PET-MAD-S 1.6+D3(BJ) (machine-learned potential) gives Al7PSb6 (I-4m2) (+0.5% uniaxial deformation along [100]) a volume of 27.7 Å³/atom.